crystal & symmetry & system & method & remark & result \\
\hline
OH-terminated α-cristobalite SiO$_{2}$(101) with 4.9 single Si-OH groups per nm² & - & band of the antisymmetric C-H stretch of CH3 bonded to O (4 modes per cell) at the reacting site after the step O-Hf(OMe)3* → O-HfH(OMe)2* + H2C=O (earlier: Hf(OMe)4 monomer binds at O-H and loses OMe as MeOH), 1.6 nm² supercell & r²SCAN+rVV10 & such values missed their lab check in r2SCAN+rVV10; the product may have lower forms & harmonic frequency ω of the band's lowest-frequency mode 3067 1/cm; harmonic frequency ω of the band's highest-frequency mode 3099 1/cm \\
reaction HfCpCl3* + SiI3* → HfCpCl2* + SiClI3* on Si-terminated HfSi(210) (axes b < c < a) & - & - & rev-vdW-DF2 & the barrier may be too low, as DFT didn't follow the whole path & breaking Hf-Cl bond distance at the TS 3.31 Å; length of the forming Cl-Si bond in the transition state 2.63 Å; imaginary frequency of the transition state (magnitude, rigid slab) 50 1/cm; Bader charge on the adsorbate in the transition state (net) -0.99 e; ZPVE correction to the forward barrier height -0.03 eV \\
amorphous InGaO_x (In/Ga = 1/2) & - & O atom (bonded to 3 Ga; 3.08 Å from the defect) at an O vacancy with two H 3.5 and 4.1 Å away (charge 0; as two H on metals; the missing O was bonded to 1 In and 2 Ga; the metals nearest to the vacant site are Ga at 2.0 Å, In at 2.0 Å, Ga at 2.3 Å, In at 3.0 Å and In at 3.5 Å) & r²SCAN & such values missed their lab check; a learned potential made the glass & ¹⁷O NMR quadrupolar coupling parameter C_Q 5.28 MHz; electric field gradient asymmetry parameter 0.42 \\
amorphous Ga-Zn oxide (Ga:Zn = 1:2) & - & Ga atom (neighbours O at 1.88, 1.91, 1.91, 1.98 and 2.01 Å; nearest metal Zn at 2.83 Å; 4.62 Å from the defect) at an O vacancy (charge +1; the missing O was bonded to 3 Ga and 1 Zn; nearest metals Ga at 1.7 Å, Ga at 1.9 Å, Ga at 2.3 Å, Zn at 2.4 Å and Ga at 3.1 Å) & HSE06 on r²SCAN geometries & a learned potential made the glass; this form is never the stable one in HSE06 & s-like net spin within the atom's PAW radius 0.002 electrons; p-projected spin density integrated over the atomic PAW sphere 0.003 electrons; d contribution to the atomic spin moment inside the PAW sphere 0.002 electrons \\
a single Al adatom at a B step (with a triangular microfacet) of Ru(0001) & - & - & transition-state theory on RPBE with PBEsol's prefactor & the same calculation in r2SCAN+rVV10 missed its lab check on barriers & Γ$_{hop}$ per path for step descent at 25 °C 1600 s⁻¹; Γ$_{hop}$ per path for step descent at 100 °C 120000 s⁻¹; Γ$_{hop}$ per path for step descent at 250 °C 1.8e+07 s⁻¹; Γ$_{hop}$ per path for step descent at 400 °C 2.7e+08 s⁻¹ \\
H interstitial near the GeO$_{2}$–Ge(001) interface & - & 5.0 Å into the amorphous GeO2 from interface 1, bonded to 1 O at charge +1, bonded to 1 O at charge -1, Fermi level at the VBM of Ge, against H2 molecules & HISS & one site in one model; includes a wider rearrangement of the stack; the H stays a proton, with its electrons on the stack's own atoms; not converged with the cell's size; not checked against measurements & defect formation energy in charge state -1 1.04 eV \\
the reaction H2O2* + Cl* → OOH* + HCl* on Mo(110) precovered with 8.9 Cl per nm² & - & 1.12 nm² cell & optB88-vdW//rev-vdW-DF2 & the same calculation in rev-vdW-DF2 missed its lab check on clean surfaces' barriers; an adsorbed state may be short-lived; only a state on top of the layer, and a chemisorbed one may have been missed; the saddle has no imaginary mode on a rigid slab; the layer rearranges into a higher form than its reference, and a lower one may exist; a reactant or product has no intact minimum & activation barrier with respect to the separately adsorbed reactants 0.59 eV \\
Cd(C$_{3}$H$_{4}$N$_{2}$)$_{2}$(H$_{2}$O)$_{4}$²⁺ (aq) & - & octahedral, singlet, ligand bound by 2 ring N, protonated at ring N ×2; ligand, in any protonation state: imidazole & ωB97M-V/SMD//B3LYP-D4 with no outer waters & - & Cd IAO atomic charge 1.56 e; mean intrinsic atomic orbital charge per imidazole ligand 0.11 e; mean IAO fragment charge per aquo ligand 0.05 e; net atomic charge of the most positive H from IAO population analysis 0.429 e \\
tungsten silicide & #139 & F bound to the Si vacancy, F adjacent to 1 W and 4 Si & RPBE on rescaled r²SCAN geometries & not checked against measurements & binding energy of interstitial fluorine to the vacancy excluding ZPE (positive for attraction) 4.13 eV; trapping energy of interstitial fluorine at the vacancy (positive if trapping is favourable, including r2SCAN zero-point energy) 4.15 eV \\
amorphous Ta$_{50}$C$_{25}$N$_{25}$ with one added La atom & - & initially placed in the largest voids and relaxed, averaged over sites & r²SCAN & this method missed its lab check; a learned potential made the glass; other atoms move most in some hops; single hops understate the barrier to diffusion & energy barrier of the most facile single hop 2.73 eV; transition-state solution energy for the easiest hop, relative to bulk lanthanum 3.76 eV \\
initially bare α-Al2O3(1-102), after replacing 4.1 O per nm² by 2 Cl each & - & removal of one surface atom as AlCl3(g), 1.22 nm² cell & rev-vdW-DF2//r²SCAN+rVV10 & not checked against measurements; a rebuilt layer, which a real surface needn't reach; an upper bound & energy cost of removal at the easiest site found, with any ligands abstracted from the surface 3.45 eV \\
Pt(CO)(ads) → Pt(ads) + CO(ads) on Pt(111) & - & - & RPBE//rev-vdW-DF2 & - & activation energy from the adsorbed reactant 0.84 eV \\
gaseous GeCl2(NHMe2) & - & name: dichloro(dimethylamine)germanium & G0W0@ωB97X-D3(BJ)//ωB97X-D3(BJ) & - & E$_{B}$ of occupied level 13 (numbered from the HOMO, degenerate levels grouped) 18.3 eV \\
Al3Sc & Pm-3m & L12 structure, in tension along [221], other stresses relaxed & RPBE & the same calculation in r2SCAN missed its lab check & tensile σ$_{ideal}$ (first true-stress peak) 10.3 GPa \\
HfS$_{2}$:N (space group P-3m1) with N substituting 1.04% of S, [N_S] = 3.1×10²⁰ cm⁻³ & - & bulk layered host at its undoped r2SCAN+rVV10 lattice constants, regularly spaced neutral dopants, without spin-orbit effects & LAK on r²SCAN+rVV10 geometries & not checked against measurements & cell volume times rms matrix element of the dopant potential between valence states separated by 0.50 Å⁻¹ and lying 0.02 eV from the band edge 21 eV Å³ \\
wolfram & #229 & Os replacing W at a ⟨100⟩ dislocation of edge character, b = ⟨100⟩, ξ ∥ ⟨011⟩, (011) glide plane, defect repeated periodically every 8.9 Å along the line & r²SCAN on PBEsol geometries & this method missed its lab check & segregation energy to the dislocation, sign chosen so that positive means attraction 1.59 eV \\